Calculated properties

| Compound | Symmetry | System | Theory | Remark | Adsorption energy of NH3 on a metal or metalloid ion [eV] |
|---|---|---|---|---|---|
| Y3VO6 | Cmc21 | (110) surface, on: cation | r2SCAN+U | - | -1.00 |
| monoclinic Zr3SnO8 (001) | No. 3 | on: cation | r2SCAN meta-GGA | - | -1.57 |
| trigonal Ca2VO3 (10-12) | No. 164 | - | r2SCAN+U | - | -0.70 |
| double perovskite strontium nickel molybdate (100) | No. 87 | on: cation | r2SCAN meta-GGA | with the NH3 split | -1.23 |
| monoclinic MgZn3O4 (11-1) | No. 8 | - | r2SCAN meta-GGA | - | -1.33 |
| orthorhombic ErAlGeO5 (201) | No. 55 | - | r2SCAN meta-GGA | - | -1.27 |
| monoclinic Li4Ni3Mn3W2O16 (010) | No. 8 | - | r2SCAN+U | - | -1.18 |
| perovskite MnVO3 (100) | No. 62 | - | r2SCAN+U | with the NH3 split | -1.10 |
| orthorhombic Gd3AlO6 (110) | No. 36 | - | r2SCAN meta-GGA | - | -0.96 |
| cubic Sr6GeO8 (100) | No. 225 | - | r2SCAN meta-GGA | with the NH3 split | -0.73 |
| pyrochlore Y2Mn2O7 (211) | - | - | r2SCAN meta-GGA | with the NH3 split | -2.50 |
| rhombohedral CoAl3O6 (01-12) | No. 146 | - | r2SCAN+U | - | -1.56 |